{"compound": "amorphous SiO2 with 4.1 OH per nm²", "system": "reaction Ru(tmm)(CO)3 → Ru(tmm)(CO)2* + CO (Ru(tmm)(CO)3 = tricarbonyl(trimethylenemethane)ruthenium) at a full inhibitor layer of octylphosphonic acid (bound by OctPO3H2 + OH* → PC8H18O3* + H2O; 4.1 per nm²), less one molecule per cell,, 1.45 nm² cell, gas at 10 Pa", "method": "transition-state theory on optB88-vdW//r²SCAN+rVV10", "remark": "not checked against measurements; a higher saddle may lie on the way; from a constrained structure, not a true saddle; one patch of a glass that a learned potential made; the reference layer relaxed to a lower form; the slab has a lower form; with estimated vibrations", "log10 of the rate constant of the reaction from the adsorbed state in s⁻¹ (250 °C)": -11.4}
{"compound": "aminated m-HfO2(001) slab carrying bridge-bonded NH2 (3.8 nm⁻²) and bridge-bonded OH (3.8 nm⁻²)", "system": "reaction N-H* + HfCl4 → N-HfCl3* + HCl, 1.06 nm² cell, gas at 10 Pa", "method": "transition-state theory on ωB97M-V//r²SCAN+rVV10", "remark": "r2SCAN+rVV10 missed its lab check on sticking probabilities; the slab has a lower form; with estimated vibrations", "log10 of the rate constant of the reaction from the adsorbed state in s⁻¹ (250 °C)": -0.9}
{"compound": "Ru(0001) with O adatoms occupying 25% of the hcp hollow sites in a (2×2) array", "system": "reaction [C2H6N]* + Ru(EtCp)2 → EtCp* + [C2H6N]Ru(EtCp) (Ru(EtCp)2 = bis(ethylcyclopentadienyl)ruthenium) at a full inhibitor layer of (dimethylamino)trimethylsilane (bound by SiMe3(NMe2) → SiC3H9* + C2H6N*; 1.1 per nm²), 1.76 nm² cell, gas at 10 Pa", "method": "transition-state theory on rev-vdW-DF2//r²SCAN+rVV10", "remark": "not checked against measurements; a lower path may exist; a structure isn't fully relaxed; from a constrained structure, not a true saddle; with estimated vibrations", "log10 of the rate constant of the reaction from the adsorbed state in s⁻¹ (250 °C)": -17.2}
{"compound": "clean W(110) surface", "system": "reaction Mo(cht)(CO)3 → C10H7MoO3* + H* (by C-H scission; Mo(cht)(CO)3 = tricarbonyl(cycloheptatriene)molybdenum) at a full inhibitor layer of aniline (bound by aniline → C6H6N* + ½ H2; 2.7 per nm²), 1.48 nm² cell, gas at 10 Pa", "method": "transition-state theory on optB88-vdW//r²SCAN+rVV10", "remark": "not checked against measurements; from a constrained structure, not a true saddle; with estimated vibrations", "log10 of the rate constant of the reaction from the adsorbed state in s⁻¹ (250 °C)": -1.8}
{"compound": "bare Cu(111)", "system": "reaction Ru(tmm)(CO)3 → Ru(tmm)(CO)2* + CO* (Ru(tmm)(CO)3 = tricarbonyl(trimethylenemethane)ruthenium) at a full inhibitor layer of butylphosphonic acid (bound by BuPO3H2 → PC4H10O3* + ½ H2; 5.4 per nm²), 1.48 nm² cell, gas at 10 Pa", "method": "transition-state theory on rev-vdW-DF2//r²SCAN+rVV10", "remark": "not checked against measurements; a higher saddle may lie on the way; a surface atom is drawn up, over an unknown barrier; an unconfirmed saddle; the inhibitors move aside, over an unknown barrier; with estimated vibrations", "log10 of the rate constant of the reaction from the adsorbed state in s⁻¹ (250 °C)": -17.2}
{"compound": "bare TiN(100) slab", "system": "reaction [C11H19O2]* + Ru(tmm)(CO)3 → [C11H19O2]Ru(tmm)(CO)2* + CO (Ru(tmm)(CO)3 = tricarbonyl(trimethylenemethane)ruthenium) at a full inhibitor layer of 2,2,6,6-tetramethyl-3,5-heptanedione (enol) (bound by Hthd → C11H19O2* + ½ H2; 1.7 per nm²), 1.78 nm² cell, gas at 10 Pa", "method": "transition-state theory on optB88-vdW//r²SCAN+rVV10", "remark": "not checked against measurements; from a constrained structure, not a true saddle; with estimated vibrations", "log10 of the rate constant of the reaction from the adsorbed state in s⁻¹ (250 °C)": -31.5}
{"compound": "amorphous Ta2O5 with an OH density of 4.7 per nm², holding the product of O-H* + MoO2Br2 → O-MoO2Br* + HBr", "system": "reaction MoO2Br* + H2 → MoHOBr(OH)*, 1.27 nm² cell, gas at 10 Pa", "method": "transition-state theory on optB88-vdW//r²SCAN+rVV10", "remark": "not checked against measurements; one patch of a glass that a learned potential made; the precursor's own reaction is doubtful; the reference surface relaxed to a lower form; the slab has a lower form; with estimated vibrations", "log10 of the rate constant of the reaction from the adsorbed state in s⁻¹ (250 °C)": -6.0}